First-principles data

[r2SCAN] Ba₃Sn₄ (P4₂/mnm): average Bader volume of Ba = 31.6 Å^3, average Bader volume of Sn = 42.5 Å^3
[r2SCAN] TiGeAs (P4/nmm): average Bader volume of Ti = 10.2 Å^3, average Bader volume of Ge = 17.7 Å^3, average Bader volume of As = 21.9 Å^3
[r2SCAN] Sc₂Pt₄AlGe (Amm2): average Bader volume of Sc = 10.2 Å^3, average Bader volume of Pt = 23.0 Å^3, average Bader volume of Al = 5.7 Å^3, average Bader volume of Ge = 13.7 Å^3
[r2SCAN] Ag₄ZnIn₇ (P3̄m1): average Bader volume of Ag = 21.0 Å^3, average Bader volume of Zn = 18.2 Å^3, average Bader volume of In = 22.4 Å^3